First-principles data

Within HSE06 hybrid DFT, Ru_i in alpha-GaN (charge +1, spin 1/2, about Cs symmetry, nucleus: Ru with 6 N at 2.21 to 2.50 Å and 6 Ga at 2.28 to 2.69 Å, part of the defect and with the most spin) (remark: transition-metal guests' couplings missed their lab check; this charge is never the stable one; the orbital term is left out, and may be large) is found to have a ¹⁰¹Ru Fermi-contact hyperfine parameter of 40.6 MHz and an axial component b of the ¹⁰¹Ru hyperfine tensor (A∥ = A_iso + 2b) of -30.8 MHz.
Within HSE06 hybrid DFT, the Zn_In–Sn_In pair in cubic In2O3 (charge +1, spin 1/2, on the In site with 6 O at a mean 2.19 Å and the In site with 6 O at a mean 2.19 Å, about C1 symmetry, nucleus: In with 6 O at 2.12 to 2.26 Å, 2.26 Å from the atom with the most spin) (remark: a lower, rearranged state exists; the isotropic part lacks core polarization) is found to have a smallest-magnitude principal component of the indium-115 hyperfine interaction of -56.0 MHz, a principal ¹¹⁵In hyperfine coupling constant of intermediate magnitude of -58.2 MHz and an A(¹¹⁵In) principal value (largest in magnitude) of -63.9 MHz.
initially bare rutile SnO2(110), after adsorbing 3.1 HBr per nm² (1.29 nm² cell) was studied in r2SCAN+rVV10 (remark: from a provisional projection; sensitive to the slab's thickness), where its pre-modification mean ICOHP of the back bonds to O that survive, at surface Sn that becomes bonded to 1 added Br equals -5.00 eV and its average Sn-O back-bond ICOHP after surface modification (unbroken bonds, surface Sn with 1 added Br) equals -4.42 eV.
An O atom (neighbours Zn at 1.89 Å (which has 3 O), Zn at 1.95 Å (4 O), Zn at 1.99 Å (4 O), Zn at 2.19 Å (4 O); 2.89 Å from the defect) at an O vacancy with one H 2.2 Å away (charge 0; as H on metal; the missing O was bonded to 4 Zn; the metals nearest to the vacant site are Zn at 1.5 Å, Zn at 2.3 Å, Zn at 2.9 Å, Zn at 3.1 Å and Zn at 3.2 Å) in amorphous multicomponent oxide with In, Ga and Zn cations in a mole ratio of 1:1:4 was studied in HSE06 on r2SCAN geometries (remark: a learned potential made the glass; it may ionize in a larger cell; this form is never the stable one in HSE06), where its integrated s spin density within the atom's PAW sphere equals 0.006 electrons and its α minus β p-electron population in the atom's PAW sphere equals 0.036 electrons.
HCOOH adsorbate on Ru(0001) predosed with 2.9 tmm per square nanometre (1.02 nm² cell, tmm: trimethylenemethane) was studied in r2SCAN+rVV10//rev-vdW-DF2 (remark: the same calculation in rev-vdW-DF2 missed its lab check on clean surfaces), where its ΔE_ads (negative for stable adsorption) equals -0.87 eV and its adsorption energy difference from the bare surface (positive if weaker) equals 0.15 eV.
Within transition-state theory on RPBE//r2SCAN+rVV10, the reaction O-Hf(OiPr)3* → O-Hf(OH)(OiPr)2* + MeCH=CH2 (alkene elimination; following O-H* + Hf(OiPr)4 → O-Hf(OiPr)3* + iPrOH; the grafted Hf is bonded to one O and one OH of the surface) on α-cristobalite SiO2(101) surface with 4.9 single silanol groups/nm² (1.63 nm² supercell) (remark: not checked against measurements) is found to have a log10 of the barrier-crossing rate constant (k in s⁻¹) at 100 °C of -7.3, a log10 of the barrier-crossing rate constant (k in s⁻¹) at 200 °C of -3.1, a log10 of the barrier-crossing rate constant (k in s⁻¹) at 300 °C of -0.3 and a log10 of the barrier-crossing rate constant (k in s⁻¹) at 400 °C of 1.6.
Within HSE06 hybrid DFT, the V_In–S_P pair in zincblende InP (global-minimum configuration found for each charge state) (remark: the spin is unsure) is found to have a relaxation volume in charge state 0 of -5.8 Å³, a lowest (most negative or least positive) strain derivative of the formation energy among defect orientations, (001) biaxial tension, q = 0 of 10 meV/%, a (dE_f/dε_∥)_max over orientations, (001) biaxial strain, tension positive, q = 0 of 30 meV/%, a strain sensitivity of the defect formation energy under [110] uniaxial tensile stress, signed minimum over orientations (q = 0) of -13 meV/% and a maximum ∂E_form/∂ε over orientations, uniaxial tension along [110] with lateral relaxation, charge state 0 of 29 meV/%.
Dissolved Pt in trigonal Al3Ni2 [P-3m1, No. 164] (element-rich limits at μi = μi(pure element) or where a vacancy formation energy reaches zero, other compounds neglected) was studied in optB86b-vdW on r2SCAN geometries (remark: the same calculation in r2SCAN missed its lab check), where its activation energy for Ni-vacancy-mediated diffusion at equilibrium under Ni-rich conditions, referenced to the most stable site equals 4.43 eV and its Al-rich equilibrium activation enthalpy of diffusion via V_Ni, with its most stable site as the zero of energy equals 2.89 eV.
InMe3 adsorbed on bare monoclinic ZrO2(001) (non-dissociative adsorption, θ = 0.93 nm⁻²) was studied in HSE06-D3//r2SCAN+rVV10 (remark: not checked against measurements; the surface is metastable, as it has a lower form), where its binding energy to the surface (negative if bound) equals -1.67 eV.
Within r2SCAN+rVV10, one adsorbed C atom on an Ag(100) substrate (remark: not checked against measurements) is found to have a ΔE_ads from the free atom (negative = exothermic) of -4.116 eV.
SrZrO3 perovskite with 2 Y on Zr sites and 1 oxygen vacancy per 8 f.u. (lowest-energy configuration found, zero stress, space group Pm, pseudocubic axes with a ≤ b ≤ c) was studied in DFT-LDA (remark: not checked against measurements; includes local shifts around the defects), where its mean polar displacement Δ_Zr along a equals 0.000 angstrom, its b component of the average Zr polar displacement equals 0.026 angstrom and its average polar displacement of Zr along c equals 0.029 angstrom.
NH3* + I* → NH2* + HI* on W(110) was studied in harmonic transition-state theory on rev-vdW-DF2 (remark: this method missed its lab check on barriers; a lower path, on which other bonds change too, may exist), where its 200 °C forward rate constant per site at unit coverages, log10(k/s⁻¹) equals -8.0, its 300 °C forward rate constant per site at unit coverages, log10(k/s⁻¹) equals -4.4, its 400 °C forward rate constant per site at unit coverages, log10(k/s⁻¹) equals -1.8 and its 300 °C reverse rate constant per site at unit coverages, log10(k/s⁻¹) equals 8.2.
the gas-phase protolysis Rh(C2H4)2(acac) + HI → Rh(C2H4)2I + Hacac (Hacac: acetylacetone (enol), acac: acetylacetonate) was studied in ωB97M-V//ωB97X-D3(BJ) (remark: this method missed its lab check on transition metals' reaction enthalpies), where its enthalpy of reaction at 298 K equals 36.7 kJ mol⁻¹, its ΔGr at 1 bar and 100 °C equals 15.9 kJ mol⁻¹, its ΔGr at 1 bar and 200 °C equals 10.4 kJ mol⁻¹, its ΔGr at 1 bar and 300 °C equals 5.1 kJ mol⁻¹ and its ΔGr at 1 bar and 400 °C equals -0.1 kJ mol⁻¹.
The Ti_Si–Al_Si pair in beta-Si3N4 (0 charge state, S = 1/2, symmetry close to C1) was studied in DD-PBE0 on HSE06 geometries, where its net spin magnetization summed over all Al sites equals 0.00 electrons, its net spin magnetization summed over all N sites equals 1.00 electrons, its net spin magnetization summed over all Si sites equals 0.00 electrons and its net spin magnetization summed over all Ti sites equals 0.00 electrons.
Within HSE06 on r2SCAN geometries, an extra Ir atom in amorphous ZnSnO3 (charge -1, Fermi level at mid-gap, mean over cells' lowest sites) (remark: not checked against measurements; a learned potential made the glass; charge or spin leaves the guest in some cells; an electronic state is unsure) is found to have a solution energy referenced to the isolated Ir atom of -2.27 eV.
Within HSE06 on r2SCAN+rVV10 geometries, monoclinic ZrO2:Se (P21/c, Se on 1.56% of anion sites) (variable-cell relaxation to zero stress, Zr32O63Se supercell) (remark: not checked against measurements) is found to have a calculated bandgap (counting any defect levels) of 3.90 eV.